Simulation summary

formula & space group & case & method & remark & result \\
\hline
CaPd2P2 & P2/m & neutral P-on-Pd antisite (site 2 of 2), 30-atom cell & MS1 & - & DOS within ~0.4 eV of EF 0.333 states/eV per atom \\
MoSi2-type Cr2Al & - & substitutional Be on the Cr site (Be(Cr)), site fraction 1/18 & TASK & - & DOS within ~0.4 eV of EF 0.658 states/eV per atom \\
NbW3Se7Te & P3m1, No. 156 & - & r²SCAN+D3(BJ)-ATM & - & DOS within ~0.4 eV of EF 0.264 states/eV per atom \\
CaLa2Te3 & P-3m1, No. 164 & neutral La self-interstitial (La(i)), 24-atom simulation cell & PBEsol & - & DOS within ~0.4 eV of EF 0.593 states/eV per atom \\
LaPtCu4 & P-6m2, No. 187 & substitutional Ni on the Pt site (Ni(Pt)), site fraction 1/6 & r2SCAN & - & DOS within ~0.4 eV of EF 0.459 states/eV per atom \\
Nb6InS8 & P3 & Se substituting for S (site 4 of 4), 6.25% Se & HSE06 & - & DOS within ~0.4 eV of EF 0.173 states/eV per atom \\
Sr2MgGa3Sn4 & C222, No. 21 & - & HSE06 & - & DOS within ~0.4 eV of EF 0.305 states/eV per atom \\
WCoNi2 & I4/mmm, No. 139 & - & r2SCAN & - & DOS within ~0.4 eV of EF 0.912 states/eV per atom \\
YZr5N6 & C2/m, No. 12 & - & PBEsol & - & DOS within ~0.4 eV of EF 0.288 states/eV per atom; VRH shear modulus G 160.1 GPa; Hill-averaged Young's modulus 396.3 GPa; Poisson's ratio νH in the Hill approximation 0.238; longitudinal sound speed in the polycrystalline material 8.050 km/s; S-wave velocity of the polycrystalline material 4.720 km/s \\
iron(II,III) oxide (Fe3O4) & I4_1/amd, No. 141 & substitutional Pb on the Fe site (Pb(Fe)) (6-fold site), site fraction 1/12 & PBEsol & doubtful: the cells may be in different spin or electronic states, so their differences needn't come from the stated change & DOS within ~0.4 eV of EF 0.793 states/eV per atom; spin polarization P close to the Fermi level -47.00 %; total spin moment per cell 41.67 μ_B; highest spin magnetic moment among all atomic sites 3.711 μ_B \\
Mg2Sc2Ir4B & I4/mmm, No. 139 & - & LDA & - & DOS within ~0.4 eV of EF 0.283 states/eV per atom \\
RuCo2Cu & P4/mmm & neutral Co-on-Ru antisite, 32-atom cell & PBEsol & - & DOS within ~0.4 eV of EF 1.237 states/eV per atom; spin polarization P close to the Fermi level -35.14 %; total spin moment per cell 37.36 μ_B; highest spin magnetic moment among all atomic sites 1.785 μ_B \\
TiW2NbO8 & Pmmm, No. 47 & - & OFR2 & - & DOS within ~0.4 eV of EF 0.493 states/eV per atom \\
Ba3Sc2TaO9 & P-3m1, No. 164 & neutral Sc-site vacancy (V(Sc)), 30-atom simulation cell & PBEsol & - & DOS within ~0.4 eV of EF 0.880 states/eV per atom \\
NbZn2Ga & P4/mmm, No. 123 & neutral Nb-site vacancy (V(Nb)), 32-atom simulation cell & BEEF-vdW & - & DOS within ~0.4 eV of EF 0.238 states/eV per atom \\
Sr2Cu2CoO2Se2 & I4/mmm, No. 139 & - & r2SCAN & - & DOS within ~0.4 eV of EF 0.128 states/eV per atom; spin polarization P close to the Fermi level -76.80 %; highest spin magnetic moment among all atomic sites 2.506 μ_B \\
Sc3Fe8Ga & R3m, No. 160 & substitutional Pt on the Fe site (Pt(Fe)) (site 2 of 4), doped with 12.5% platinum & PBEsol & - & DOS within ~0.4 eV of EF 0.881 states/eV per atom; spin polarization P close to the Fermi level -17.81 %; total spin moment per cell 10.74 μ_B; highest spin magnetic moment among all atomic sites 1.753 μ_B \\
In3N2P & P3m1, No. 156 & substitutional Cd on the In site (Cd(In)) (site 3 of 6), site fraction 1/18 & r2SCAN & - & DOS within ~0.4 eV of EF 0.094 states/eV per atom \\
CoAgAl2 & I-4m2, No. 119 & substitutional Cu on the Co site (Cu(Co)), site fraction 1/9 & PBEsol & - & DOS within ~0.4 eV of EF 0.398 states/eV per atom \\
FeCo2Al8 & Immm, No. 71 & - & r2SCAN & not the ground state & DOS within ~0.4 eV of EF 0.248 states/eV per atom; spin polarization P close to the Fermi level 9.71 %; highest spin magnetic moment among all atomic sites 1.461 μ_B \\
Ba2MgAg3Zn4 & P-4m2, No. 115 & neutral Zn self-interstitial (Zn(i)), 30-atom simulation cell & SOGGA & - & DOS within ~0.4 eV of EF 0.544 states/eV per atom \\
lead dioxide (PbO2) & Pnma, No. 62 & substitutional Al on the Pb site (Al(Pb)), site fraction 1/8 & PBEsol & - & DOS within ~0.4 eV of EF 0.619 states/eV per atom \\
SrCa5Ag6 & P2/m & neutral Sr-on-Ca antisite (site 3 of 3), 24-atom cell & BEEF-vdW & - & DOS within ~0.4 eV of EF 0.695 states/eV per atom \\
Mg3YPd4 & P4/mmm, No. 123 & neutral Y-site vacancy (V(Y)), 32-atom simulation cell & mBEEF & - & DOS within ~0.4 eV of EF 0.366 states/eV per atom \\